First-principles data

at 1064 nm, r²SCAN carried to HSE06's gap by Miller's rule predicts that BBe₂F₂NaO₃ (R32) (wavelength: 1064) has a largest phase-matched effective d at 1064 nm of 0.45 pm/V, a phase-matched d²/n³ at 1064 nm of 0.063 pm²/V², a powder's d at 1064 nm of 0.34 pm/V and a largest d for like polarisations at 1064 nm of 0.49 pm/V.

at 1064 nm, r²SCAN carried to HSE06's gap by Miller's rule gives MgRb₂S₄Si (C2) (wavelength: 1064) a largest phase-matched effective d at 1064 nm of 1.92 pm/V, a phase-matched d²/n³ at 1064 nm of 0.65 pm²/V², a powder's d at 1064 nm of 1.81 pm/V and a largest d for like polarisations at 1064 nm of 2.98 pm/V.

at 1064 nm, r²SCAN carried to HSE06's gap by Miller's rule gives HBO2 (R3) (wavelength: 1064) a largest phase-matched effective d at 1064 nm of 0.98 pm/V, a phase-matched d²/n³ at 1064 nm of 0.242 pm²/V², a powder's d at 1064 nm of 0.88 pm/V and a largest d for like polarisations at 1064 nm of 1.20 pm/V.